Computed values

| Compound | Symmetry | Functional | Result | measured |
|---|---|---|---|---|
| Ca3SrSiTe2 | C2, #5 | HSE06 | calculated Eg (direct) 1.74 eV | - |
| LaScS3 | Pnma | HSE06 | calculated Eg (direct) 2.79 eV; calculated energy gap including spin-orbit interaction 2.77 eV; mass per unit volume 4.09 g/cc; energy relative to competing phases -22 meV per atom | - |
| SrLaZnTaO6 | P21 | HSEsol | calculated Eg (direct) 5.63 eV; mass per unit volume 7.56 g/cc; energy relative to competing phases -6 meV per atom | - |
| anhydrite III (CaSO4) | P6_222, #180 | HSE06 | calculated Eg (direct) 7.66 eV | - |
| barium strontium gallium nitride Ba3Sr3Ga2N6 | P-6, #174 | HSE06 | calculated Eg (direct) 1.16 eV | - |
| vanadium fluoride V2F9 | P2_1/c, #14 | HSE06 | calculated Eg (direct) 4.06 eV | - |
| calcium zinc oxide Ca4ZnO5 | I4, #79 | HSE06 | calculated Eg (direct) 4.92 eV; mass per unit volume 3.89 g/cc; energy relative to competing phases 64 meV per atom | - |
| N3H12KSn4F12 | P1, #1 | HSEsol | calculated Eg (direct) 4.64 eV; calculated energy gap including spin-orbit interaction 4.62 eV; mass per unit volume 3.28 g/cc; energy relative to competing phases 14 meV per atom | - |
| K2H2C(CO3) | Cmcm | HSE06 | calculated Eg (direct) 5.20 eV | - |
| scandium nitride ScN | P6_3/mmc, #194 | r2SCAN | calculated Eg (direct) 0.93 eV | ScN (rock-salt, Fm-3m): smallest direct gap = 2.1 eV |
| NbBi6O8Cl7 | P2_1/m, #11 | HSE06 | calculated Eg (direct) 3.12 eV; calculated energy gap including spin-orbit interaction 2.58 eV | - |
| LuSb3O9 | P2_1/m, #11 | HSE06 | calculated Eg (direct) 3.37 eV | - |
| sodium protactinium fluoride NaPaF6 | P4_2/m, #84 | r2SCAN+rVV10 | calculated Eg (direct) 4.66 eV | - |
| LiAsTeO6 | P321, #150 | HSE06 | calculated Eg (direct) 3.78 eV; calculated energy gap including spin-orbit interaction 3.70 eV | - |
| LaKSiO4 | Pnma, #62 | HSE06 | calculated Eg (direct) 5.45 eV; calculated energy gap including spin-orbit interaction 5.44 eV; mass per unit volume 3.98 g/cc; energy relative to competing phases 24 meV per atom | - |
| GaCH3Te | P312 | HSE06 | calculated Eg (direct) 2.68 eV | - |